Calculated properties

CHfN<sub>4</sub>Zr<sub>4</sub> (R3m) was studied in MACE-MPA-0 (machine-learned potential), where its formation energy equals -1.62 eV per atom. ordered Na<sub>0.5</sub>Li<sub>0.5</sub>S (P3m1) was studied in WC (remark: doubtful: it includes the strain energy of another functional's geometry), where its formation energy equals -0.96 eV per atom. Within r²SCAN, AsPPd<sub>2</sub>Sr (I4mm) is found to have a formation energy of -0.87 eV per atom. Al<sub>12</sub>Mo (Im-3) was studied in MACE-MPA-0 (machine-learned potential), where its formation energy equals -0.13 eV per atom. Within SevenNet-0 (machine-learned potential), LaO<sub>6</sub>Ti<sub>2</sub>Y (P4/mmm) is found to have a formation energy of -3.11 eV per atom. ordered Hf<sub>0.5</sub>Zr<sub>0.5</sub>O<sub>2</sub> (R-3m) was studied in vdW-DF-cx, where its formation energy equals -3.69 eV per atom. NbP (Fm-3m) was studied in GGA-PBEsol, where its formation energy equals -0.69 eV per atom. Cr<sub>3</sub>MoO<sub>8</sub> (Cmmm) was studied in GGA-PBE, where its formation energy equals -1.95 eV per atom. Ba<sub>2</sub>Ca<sub>2</sub>F<sub>10</sub>Mn (C2/m) was studied in PBE+U, where its formation energy equals -3.90 eV per atom. Within GGA-PBE, AlGa<sub>4</sub>InN<sub>6</sub> (Cm) is found to have a formation energy of -0.48 eV per atom. Within r²SCAN, SSeZr (C2/m) (remark: doubtful: it includes the strain energy of another functional's geometry) is found to have a formation energy of -1.68 eV per atom. Ni<sub>3</sub>SSe<sub>2</sub> (Cmcm) was studied in MACE-MPA-0 (machine-learned potential), where its formation energy equals -0.24 eV per atom. Within GGA-PBE, CdMgTe<sub>3</sub>Zn (P3m1) is found to have a formation energy of -0.59 eV per atom. AlInO<sub>3</sub> (R32) was studied in SevenNet-l3i5 (machine-learned potential), where its formation energy equals -2.20 eV per atom. Hf3Si4C3Ge4 (R3m) was studied in rVV10, where its formation energy equals 0.22 eV per atom. Within SevenNet-0 (machine-learned potential), Pt4GeSi3 (Pm) is found to have a formation energy of -0.64 eV per atom. Tl2SbCl (P-6m2) was studied in PET-MAD-S 1.6 (machine-learned potential) (remark: doubtful: it includes the strain energy of another functional's geometry), where its formation energy equals -0.28 eV per atom. Within SevenNet-l3i5 (machine-learned potential), CdSSeSn (R3m) is found to have a formation energy of -0.44 eV per atom. Within GGA-PBE, CoFeNi<sub>2</sub> (P4mm) is found to have a formation energy of -0.02 eV per atom. Co<sub>2</sub>Dy<sub>2</sub>In<sub>3</sub> (Pnma) was studied in GGA-PBE, where its formation energy equals -0.28 eV per atom. anatase titanium dioxide was studied in GGA-PBEsol, where its formation energy equals -3.11 eV per atom. In the lab, it shows a formation enthalpy of -939.7 kJ/mol (anatase, 298 K). Within GGA-PBEsol, NiPtSi<sub>2</sub> (Pm) is found to have a formation energy of -0.66 eV per atom. 4H-silicon carbide (started as P63mc (form 1)) was studied in r²SCAN, where its formation energy equals -0.36 eV per atom. In experiments on it, the formation enthalpy is -66.6 kJ/mol (4H). stannite copper cadmium germanium selenide was studied in r2SCAN+D3(BJ) (remark: doubtful: it includes the strain energy of another functional's geometry), where its formation energy equals -0.39 eV per atom.